DFT results

When vanadium at the Si position in 3C-silicon carbide (3C polytype, charge -1, spin 1, about Td symmetry, nucleus: Si with 4 C at 1.85 to 1.90 Å, 3.09 Å from the atom with the most spin, mean of 12 alike) is calculated with HSE06 hybrid DFT (remark: the isotropic part lacks core polarization), the isotropic ²⁹Si hyperfine coupling a is -15.2 MHz and the axial ²⁹Si hyperfine coupling b (A∥ = a + 2b) is -0.84 MHz. We ran r²SCAN on HSE06 geometries on Os on Al's site in α-Al2O3 (space group R-3c) (charge 0, spin 1/2, about C3 symmetry, nucleus: O with 4 Al at 1.84 to 1.98 Å, 3.85 Å from the atom with the most spin, mean of 3 alike) and found that its quadrupole coupling eQVzz/h of ¹⁷O is 2.16 MHz and its net spin on the atom (in its Voronoi cell) is 0.002 electrons. We ran r²SCAN molecular dynamics on one impact of a neutral 25 eV Ar atom on Si(111) surface terminated by one H per top-layer Si, after replacement of 5.2 per nm² of the H by Br (θi = 0°, b = 0.73 Å from Br at +2.2 Å and 0.72 Å from Si at 0 Å relative to the top, T_slab = 0 K, depth positive below the host's top atom and negative above) (remark: one trajectory, not a mean) and found that its gain in potential energy (at 39.4 fs) is 3.96 eV, its gain in potential energy (at 49.8 fs) is 5.71 eV, its gain in potential energy (at 62.9 fs) is 6.65 eV, its gain in potential energy (at 76.1 fs) is 7.64 eV, its gain in potential energy (at 87.1 fs) is 9.43 eV and its gain in potential energy (at 98.1 fs) is 10.95 eV. We ran RPBE//rev-vdW-DF2 on the reaction AlH(CH3)2* → AlH(CH3)* + CH3* on Al/Rh-terminated RhAl(110) precovered with 3.0 PF3 per nm² (1.01 nm² cell) (remark: the layer rearranges into a higher form than its reference, and a lower one may exist) and found that its activation barrier from the adsorbed reactant is 0.47 eV and its energy of the transition state relative to the gas-phase reactant is -0.61 eV. When an O atom (bonded to 2 In and 2 Ga; 3.50 Å from the defect) at an O vacancy (charge +2; the missing O was bonded to 2 In and 2 Ga; nearest metals In at 1.8 Å, Ga at 2.1 Å, In at 2.2 Å, Ga at 2.6 Å and Ga at 3.4 Å) in amorphous In-Ga-O with In:Ga = 2:1 is calculated with LAK on r²SCAN geometries (remark: such values missed their lab check; a learned potential made the glass; includes a lasting rearrangement of the glass), the quadrupole coupling C_Q of ¹⁷O is -2.95 MHz. We ran HSE06 hybrid DFT on Si on Ga's site next to Ti on Ga's site in beta-Ga2O3 (space group C2/m) (charge +1, spin 1/2, on the Ga site with 4 O at a mean 1.84 Å and the Ga site with 6 O at a mean 2.00 Å, about Cs symmetry) and found that its net spin on all the Ga atoms is 0.02 electrons, its net spin on all the O atoms is 0.08 electrons, its net spin on all the Si atoms is 0.00 electrons and its net spin on all the Ti atoms is 0.90 electrons. We ran HSE06 hybrid DFT on substitutional Cl on the O site in amorphous In-Zn-O (In:Zn = 1:5) (site mean) (remark: a learned potential made the glass; not checked against measurements; a lower hop is often missed; one hop doesn't show how mobile it is; the sites that gave a value needn't be typical) and found that its lowest single-hop barrier (charge +1, Cl moves to another place) is 1.23 eV. When Zn2SnO4 (P4122):Zr_Sn 12.5%, 1.5×10²¹ cm⁻³ (periodic charge-neutral doping, pristine r2SCAN lattice constants, SOC not included) is calculated with r2SCAN meta-GGA (remark: not checked against measurements), the shift of the valence band edge on doping (aligned at the host's cores) is -0.011 eV, the spectral weight kept by the valence band edge is 99 %, the share of the valence band edge on Zr is 0.1 %, the shift of the conduction band edge on doping (aligned at the host's cores) is 0.171 eV, the spectral weight kept by the conduction band edge is 93 % and the share of the conduction band edge on Zr is 0.7 %.